{"compound": "intermetallic Y₂Ni₂Sn", "space_group": "Immm, #71", "system": "structure optimized with r2SCAN, axes chosen so that c > b > a", "method": "LAK + Boltzmann transport with a constant mean free path", "remark": "the same calculation in r2SCAN missed its lab check; a component's sign depends on the scattering that is assumed", "ordinary RH (B ∥ a, B → 0, 295 K) [×10⁻¹⁰ m³/C]": -2.08, "low-field ordinary Hall constant at 295 K for a field applied along the b direction (positive if hole-like) [×10⁻¹⁰ m³/C]": -2.47, "low-field ordinary Hall coeff. (295 K, B ∥ c, n-type negative) [×10⁻¹⁰ m³/C]": 1.07, "ordinary Hall coefficient R0 in the weak-field limit at 295 K, averaged over directions (negative for electron-like carriers) [×10⁻¹⁰ m³/C]": -1.16}
{"compound": "palladium gallium arsenide (Pd₅GaAs)", "space_group": "P4/mmm, #123", "system": "crystal structure from r2SCAN", "method": "r2SCAN + spin-orbit coupling + Boltzmann transport with a constant mean free path", "remark": "the same calculation in r2SCAN missed its lab check", "ordinary RH (B ∥ a, B → 0, 295 K) [×10⁻¹⁰ m³/C]": 2.21, "low-field ordinary Hall coeff. (295 K, B ∥ c, n-type negative) [×10⁻¹⁰ m³/C]": 0.360, "ordinary Hall coefficient R0 in the weak-field limit at 295 K, averaged over directions (negative for electron-like carriers) [×10⁻¹⁰ m³/C]": 1.59}
{"compound": "Nb4CoP", "space_group": "P4/mcc", "system": "r2SCAN structure", "method": "LAK + Boltzmann transport with a constant mean free path", "remark": "the same calculation in r2SCAN missed its lab check; the mean Hall coefficient's sign depends on the scattering that is assumed", "ordinary RH (B ∥ a, B → 0, 295 K) [×10⁻¹⁰ m³/C]": -2.21, "low-field ordinary Hall coeff. (295 K, B ∥ c, n-type negative) [×10⁻¹⁰ m³/C]": 4.89, "ordinary Hall coefficient R0 in the weak-field limit at 295 K, averaged over directions (negative for electron-like carriers) [×10⁻¹⁰ m³/C]": 0.156}
{"compound": "titanium osmium phosphide (TiOsP)", "space_group": "P6̄2m, #189", "system": "crystal structure from r2SCAN", "method": "HSE06 + Boltzmann transport with a constant relaxation time", "remark": "the same calculation in r2SCAN missed its lab check on Hall coefficients for a constant mean free path; a component's sign depends on the scattering that is assumed; so anisotropic that a polycrystal's value can lie far from the mean", "ordinary RH (B ∥ a, B → 0, 295 K) [×10⁻¹⁰ m³/C]": 3.37, "low-field ordinary Hall coeff. (295 K, B ∥ c, n-type negative) [×10⁻¹⁰ m³/C]": 11.7, "ordinary Hall coefficient R0 in the weak-field limit at 295 K, averaged over directions (negative for electron-like carriers) [×10⁻¹⁰ m³/C]": 6.14}
{"compound": "intermetallic CaPdPb", "space_group": "P6̄2m, #189", "system": "crystal structure from r2SCAN", "method": "r2SCAN + Boltzmann transport with a constant mean free path", "remark": "this method missed its lab check", "ordinary RH (B ∥ a, B → 0, 295 K) [×10⁻¹⁰ m³/C]": 2.58, "low-field ordinary Hall coeff. (295 K, B ∥ c, n-type negative) [×10⁻¹⁰ m³/C]": 8.63, "ordinary Hall coefficient R0 in the weak-field limit at 295 K, averaged over directions (negative for electron-like carriers) [×10⁻¹⁰ m³/C]": 4.60}
{"compound": "Rh", "space_group": "Fm-3m", "system": "r2SCAN structure", "method": "PBEsol + Boltzmann transport with a constant mean free path", "remark": "the same calculation in r2SCAN missed its lab check", "ordinary Hall coefficient for ωcτ ≪ 1 at 295 K (RH < 0 for electrons) [×10⁻¹⁰ m³/C]": -0.004}
{"compound": "Cu3Au-type Pt₃Zn", "method": "PBEsol + Boltzmann transport with electron-phonon scattering", "remark": "the same calculation in r2SCAN missed its lab check on Hall coefficients for a constant mean free path", "ordinary Hall coefficient for ωcτ ≪ 1 at 295 K (RH < 0 for electrons) [×10⁻¹⁰ m³/C]": 0.880, "lattice-scattering-limited Hall mobility at 295 K [cm² V⁻¹ s⁻¹]": 6.6}
{"compound": "YCuAs2", "space_group": "P4/nmm", "system": "r2SCAN structure", "method": "PBEsol + Boltzmann transport with a constant relaxation time", "remark": "the same calculation in r2SCAN missed its lab check on Hall coefficients for a constant mean free path; the mean Hall coefficient's sign depends on the scattering that is assumed; so anisotropic that a polycrystal's value can lie far from the mean", "ordinary RH (B ∥ a, B → 0, 295 K) [×10⁻¹⁰ m³/C]": -8.83, "low-field ordinary Hall coeff. (295 K, B ∥ c, n-type negative) [×10⁻¹⁰ m³/C]": 0.357, "ordinary Hall coefficient R0 in the weak-field limit at 295 K, averaged over directions (negative for electron-like carriers) [×10⁻¹⁰ m³/C]": -5.77}